DFT results

second intermediate in the aqueous cleavage of the Si-C bond of SiF3-CH3 (a cluster model of a low-k organosilicate) by F⁻ with NH4⁺, 3 further explicit waters, etchant at 1 mol/L, its parts already together, associative path; at this point: adduct | ωB97M-V/SMD//B3LYP-D4 | Wiberg bond order (WBO) of the silicon–carbon bond to the leaving group 0.73 | IAO partial charge of the central Si 1.89 e | leaving-carbon IAO charge -0.92 e | Si-O Wiberg bond order (new bond) 0.31
low-density non-crystalline InGaZnO<sub>4</sub> (mass density 5.24 g/cm³), O atom (neighbours In at 2.13 Å (which has 5 O), In at 2.15 Å (6 O), In at 2.16 Å (6 O)), defect-free, quenched sample 2, 1 eV broadening, energy scale calibrated to ZnO's measured peak | r2SCAN with half a core hole (remark: such values missed their lab check; a learned potential made the glass) | O K-edge XANES onset energy at σ = 0.25 Mb 531.25 eV | spectral centroid E<sub>c</sub> of the oxygen K-edge absorption in the range 528 to 548 eV 538.29 eV | O K-edge NEXAFS peak position (1st of 3) 533.4 eV | energy of the 2nd of 3 peaks in the O K-edge XANES 539.0 eV | energy position of peak 3 of 3 in the O K-edge absorption spectrum 544.0 eV
initially bare Ge(100), with buckled dimers (p(2×2)), after adsorbing 7.8 H per nm², reaction H(g) → H(surface), 1.28 nm² cell | r2SCAN+rVV10 (remark: this method missed its lab check on metals; a rebuilt layer, which a real surface needn't reach) | coverage-averaged reaction energy, 0 → this coverage -2.86 eV
ferroelectric LiNbO3 in R3c, C on O's site | DD-RSH-CAM | nearest-neighbor C-O distance (charge state +4) 1.26 Å | Δr(C) from the lattice site, q = +4 1.65 Å | nearest-neighbor C-Nb distance (charge state -2) 1.87 Å | Δr(C) from the lattice site, q = -2 0.09 Å
freestanding Hf<sub>0.5</sub>Zr<sub>0.5</sub>O<sub>2</sub> membrane with (011) faces and 8 cation layers, derived from the polar oIII polymorph (Pca2_1), polar axis c, Hf and Zr in alternate planes, with 1 × (3 O replaced by 2 N) on each face per 37 Å² cell | HSE06 on r2SCAN+rVV10 geometries (remark: not checked against measurements; the k-mesh can miss a band edge) | depth of the bulk conduction band minimum below the vacuum level of the positive polar face 1.38 eV | E<sub>ea</sub> relative to the bulk conduction-band edge (negatively polarised face) 2.01 eV
gaseous NbCl5(AsH3)⁻, doublet, anion of: (arsine)pentachloroniobium | ωB97X-D3(BJ) | shortest centre–ligand Nb–Cl bond distance 2.346 Å | maximum Nb–Cl distance (central atom to ligand) 2.413 Å | Nb–As distance 2.701 Å | min ∠As-Nb-Cl 75 deg | maximum As-Nb-Cl angle 174 deg | narrowest Cl–Nb–Cl angle 89 deg
clean GaN(10-10), O atom (in C5H7O2; bonded to C, and to Ga of the surface; one of 2 alike) of reacted acetylacetone (enol) (split into C5H7O2 (on Ga) and H (on N)), coverage 1.01 per nm² | PBEsol ΔSCF on r2SCAN+rVV10 geometries (remark: its lab check passed, but had no case like this; other products may be lower) | O 1s BE (vs. E<sub>vac</sub> of the adsorbate-free surface, one-point calibration to experiment) 536.74 eV
amorphous In-Ga-Zn-O (In:Ga:Zn = 1:3:6), O atom (bonded to 1 In and 3 Zn; 2.87 Å from the defect) at interstitial H (charge +1; as a hydroxyl; nearest metals Ga at 2.4 Å, Zn at 2.6 Å, Zn at 2.7 Å, Zn at 2.8 Å and Ga at 3.2 Å) | LAK on r2SCAN geometries (remark: such values missed their lab check; a learned potential made the glass) | C_Q (e²qQ/h) of ¹⁷O 1.79 MHz
amorphous SiO<sub>2</sub> with 4.1 OH/nm², reaction [CHO2]* + MoO2Cl2 → Cl* + [CHO2]MoO2Cl at a full inhibitor layer of HCOOH (bound by HCOOH + OH* → CHO2* + H2O; 4.1 per nm²), less one molecule per cell,, 1.45 nm² cell, gas at 10 Pa | transition-state theory on optB88-vdW//r2SCAN+rVV10 (remark: not checked against measurements; one patch of a glass that a learned potential made; the slab has a lower form; with estimated vibrations) | lg(k/s⁻¹) for the reaction starting from the adsorbed state, 400 °C 0.4
MoOCl2 adsorbed on Mo(110) | rev-vdW-DF2 (remark: some starts fell apart, so it may be short-lived) | change in zero-point vibrational energy (ZPVE) upon adsorption 0.02 eV | net charge of the adsorbed species by Bader analysis -1.54 e | work function change upon adsorption at one adsorbate per 1.12 nm² -0.01 eV | harmonic ν<sub>max</sub> of the adsorbate 456 1/cm
Zn substituting for Al at the Σ5 (310)[001] symmetric tilt grain boundary in RuAl with the CsCl structure, substituting on the most compressed Al site, one solute atom per 0.84 nm² | r2SCAN meta-GGA (remark: not checked against measurements) | segregation energy relative to a substitutional site in bulk RuAl (negative = favorable segregation) -0.15 eV
Nb in Im-3m, free-standing 0.7 nm thick (110) film, 3 atomic layers, 300 K, current along [1-1-1] | PBEsol on rescaled r2SCAN geometries (remark: not checked against measurements) | Sharvin conductance per width G<sub>Sh</sub>/W at a Fermi-level offset of -0.2 eV 13.7 G₀/nm | Sharvin conductance per width G<sub>Sh</sub>/W at a Fermi-level offset of -0.1 eV 13.7 G₀/nm | Sharvin conductance per width G<sub>Sh</sub>/W at a Fermi-level offset of +0.1 eV 13.6 G₀/nm | Sharvin conductance per width G<sub>Sh</sub>/W at a Fermi-level offset of +0.2 eV 13.7 G₀/nm
hydrolytic cleavage of the aluminum–arsenic bond of the AlAs model compound AlCl2(H2O)-AsH2 by H3O⁺ in aqueous acid, reactants plus 3 explicit H2O, etchant conc. 1 M, hydrolysis route | LC-ωPBE-D3(BJ)/SMD//B3LYP-D4 (remark: this method missed its lab check; the change with temperature is unreliable; the metal has fewer neighbors than in many solids, so may react far more easily than its film; the metal may hold too few waters; ωB97M-V's barriers on metals are below measured ones) | base-10 logarithm of the per-bond Eyring rate in s⁻¹ at 80 °C and an etchant concentration of 1 mol L⁻¹ 6.1 | base-10 logarithm of the per-bond Eyring rate in s⁻¹ at 160 °C and an etchant concentration of 1 mol L⁻¹ 5.5
fluorinated hexagonal La2O3(0001), with 15.0 F per nm², surface F atom (bonded to 3 La; 0.2 Å below the surface's top heavy atom; one of 10 alike) | HSE06 ΔSCF on r2SCAN+rVV10 geometries (remark: its lab check passed, but had no case like this; one of several forms of this termination; the surface is metastable, as it has a lower form; a little less sure, as it converged slowly) | F 1s core-electron binding energy (CEBE) relative to vacuum after calibration to a single measured line 690.08 eV
adsorbed CH<sub>3</sub>C(C)C(CH<sub>2</sub>)O on Ru(0001) | r2SCAN+rVV10//rev-vdW-DF2 (remark: the same calculation in rev-vdW-DF2 missed its lab check) | formation energy referenced to gas-phase CH<sub>4</sub>, H<sub>2</sub>O and H<sub>2</sub> 4.22 eV
H<sub>2</sub> on B-precovered Ir(111) (23.3 B/nm²), 1.03 nm² cell | rev-vdW-DF2 (remark: the search may have missed a lower arrangement of the layer) | r(H–H) within the adsorbate 0.75 Å
non-crystalline Co<sub>80</sub>Si<sub>20</sub>, melt-quenched, begun with parallel moments | LDA on PBEsol geometries (remark: a learned potential made the glass) | mean size of an atom's magnetic moment 0.83 μB | largest size of an atom's magnetic moment 1.68 μB
elementary step CH<sub>3</sub>C(CH<sub>2</sub>)NH<sub>2</sub>* → CH<sub>2</sub>C(CH<sub>2</sub>)NH<sub>2</sub>* + H* on β-Mo<sub>2</sub>N(001) (Mo/N termination) | harmonic transition-state theory on optB88-vdW//rev-vdW-DF2 (remark: the same calculation in rev-vdW-DF2 missed its lab check on barriers) | log10(k<sub>f</sub>/s⁻¹) at 200 °C 8.5 | log10(k<sub>f</sub>/s⁻¹) at 300 °C 9.2 | log10(k<sub>f</sub>/s⁻¹) at 400 °C 9.8 | log10 of the reactive uptake coefficient per gas-surface collision at T = 300 °C 0.0
amorphous In-Ga-Zn-O (In:Ga:Zn = 4:2:3), O atom (neighbours Ga at 1.81 Å (which has 3 O), In at 2.05 Å (6 O), In at 2.11 Å (5 O); 2.64 Å from the defect) at an O vacancy (charge +1; the missing O was bonded to 1 In, 1 Ga and 1 Zn; nearest metals Ga at 1.7 Å, Zn at 1.9 Å, In at 2.1 Å, In at 3.2 Å and Ga at 3.3 Å) | r2SCAN meta-GGA (remark: not checked against measurements; a learned potential made the glass; this form is never the stable one in HSE06) | one-third of the trace of the ¹⁷O hyperfine tensor -40.8 MHz | principal ¹⁷O hyperfine coupling constant of smallest magnitude -26.2 MHz | intermediate-magnitude principal component of the oxygen-17 hyperfine interaction -26.8 MHz | principal value of A(¹⁷O) with the largest magnitude -69.2 MHz
hydrogen loss from adsorbed CH<sub>3</sub>CHCH<sub>2</sub> (CH<sub>3</sub>CHCH<sub>2</sub>* → CH<sub>3</sub>CHCH* + H*) on the Mo/Si-terminated (110) slab of tetragonal MoSi<sub>2</sub> | r2SCAN+rVV10//rev-vdW-DF2 (remark: the same calculation in rev-vdW-DF2 missed its lab check) | activation energy (E<sub>a</sub>) relative to the adsorbed reactant state 0.66 eV | TS energy vs. gas-phase reactant -0.74 eV
gas-phase dissociative electron attachment e⁻ + WCp2H2 → WCp2H + H⁻ | r2SCAN-D4//ωB97X-D3(BJ) (remark: not checked against measurements) | E<sub>th</sub> (thermochemical, 0 K) 2.38 eV
a 5-atom Ti cluster on bare TiN(100), lowest heaped or upright form | r2SCAN+rVV10 | minimum Ti–Ti distance within the cluster 2.41 Å | d<sub>min</sub> to surface N 1.94 Å | q<sub>B</sub>(cluster) 1.49 e | net Hirshfeld spin moment of the cluster 0.0 μ_B | energy to detach the cluster from the support with its shape held frozen (positive if bound) 10.73 eV
SiGe:Pb (F-43m, [Pb] = 1.5×10²¹ cm⁻³, 6.25% of the Ge sublattice), ordered alloy, periodic array of neutral dopants, at the undoped r2SCAN lattice, no spin-orbit coupling | HSE06 on r2SCAN geometries (remark: not checked against measurements) | energy separation of the L valley from the lowest conduction band minimum in the undoped crystal 0.426 eV | doping-induced shift of the L valley relative to the conduction band edge 0.029 eV
bare Co(0001), reaction [C6H5N]H* + HfCl4 → [C6H5N]HfCl3* + HCl at a full inhibitor layer of aniline (bound by aniline → C6H6N* + ½ H2; 2.0 per nm²), 1.47 nm² cell, gas at 10 Pa | transition-state theory on r2SCAN+rVV10 (remark: not checked against measurements; from a constrained structure, not a true saddle; the separated products may be too high; the true top may be higher; with estimated vibrations) | log10 of the site-normalized net reaction rate in s⁻¹ at 150 °C, with competing channels neglected -8.1 | log10 of the site-normalized net reaction rate in s⁻¹ at 250 °C, with competing channels neglected -4.0 | log10 of the site-normalized net reaction rate in s⁻¹ at 350 °C, with competing channels neglected -1.3
Sc-substituted wurtzite GaN (29.2% cation-site substitution), stress-free, one quasi-random Ga34Sc14N48 cell | HSE06 hybrid DFT (remark: not checked against measurements) | static k value perpendicular to the c-axis at fixed strain 10.18 | ε<sub>zz</sub> (static, z ∥ c) at constant strain 12.30
MgO in Fm-3m, Ti on Mg's site, in its lowest form at each charge | HSE06 hybrid DFT (remark: the supercell may bias an open shell's anisotropy; not checked against measurements) | isotropic elastic dipole in charge state 0 (positive for lattice expansion) 3.9 eV
amorphous In-Ga oxide (In:Ga = 1:5), O atom (bonded to 1 In and 2 Ga; 2.89 Å from the defect) at an O vacancy holding one H (charge -1; as H on metal; the missing O was bonded to 3 Ga; nearest metals Ga at 1.8 Å, Ga at 1.9 Å, Ga at 2.2 Å, Ga at 3.3 Å and Ga at 3.9 Å) | HSE06 on r2SCAN geometries (remark: such values missed their lab check; a learned potential made the glass; metals trap two of the electrons, and in HSE06 such forms are almost never as stable as charge +1) | C_Q (e²qQ/h) of ¹⁷O 5.18 MHz
Si2N2O in Cmc21, N on O's site next to a vacancy of O, charge 0, spin 1/2, about Cs symmetry, nucleus: Si with 3 N at 1.75 to 1.77 Å, 3.02 Å from the atom with the most spin, mean of 2 alike | HSE06 hybrid DFT (remark: the isotropic part lacks core polarization) | Fermi-contact hyperfine coupling a for silicon-29 2.42 MHz | b(²⁹Si) (A∥ = a + 2b) -0.50 MHz
single Mo adatom on Cu(111) with 0.25 ML Ru substituted into the top layer | RPBE (remark: the same calculation in r2SCAN+rVV10 missed its lab check on metal adatoms; the adatom is metastable, as it's lower once it enters or rearranges the surface; the slab's magnetism may be an artefact; the added element's arrangement is assumed) | energy change on adsorbing an isolated atom on the surface (negative if bound) -3.583 eV
Ar + Sr system (two neutral atoms in free space), lowest electronic state found, head-on collision, by centre-of-mass energy | scalar-relativistic CCSD(T) (remark: not checked against measurements) | distance of closest approach at 1 eV 2.503 Å | distance of closest approach at 3 eV 2.152 Å | distance of closest approach at 10 eV 1.794 Å | distance of closest approach at 30 eV 1.458 Å | distance of closest approach at 300 eV 0.810 Å | distance of closest approach at 1000 eV 0.544 Å
the gas-phase dissociation BMe(OH)⁺ → B(OH) + CH3⁺ | ωB97M-V//ωB97X-D3(BJ) (remark: not checked against measurements) | dissociation energy at 0 K 5.98 eV
Ruddlesden-Popper Ba3Zr2O7, (001) film at 0% biaxial strain, space group Cmcm, the ideal Ruddlesden-Popper cell's axes a ≤ b | DFT-LDA (remark: not checked against measurements; functionals give different space groups) | unit-cell dimension a 4.149 Å | unit-cell edge length b 4.149 Å | lattice constant c 21.458 Å | volume per formula unit 184.72 Å³ | average bond angle at the anions bridging octahedra 174.6 deg